Calculated properties

At the RPBE//r2SCAN+rVV10 level, the etch step (*NH)(*O)2SiF + HCl(g) → (*NH)(*O)SiClF + *OH (HCl breaking the Si-O back bond; NH in place of one of the site's O neighbours) on α-cristobalite SiO2(101) with 4.9 single silanols per nm² (1.63 nm² cell) (remark: r2SCAN+rVV10 missed its lab check on barriers) shows an activation barrier relative to the adsorbed reactants of 1.59 eV, a barrier height relative to the separated reactants of 1.53 eV and a reverse barrier of 0.30 eV.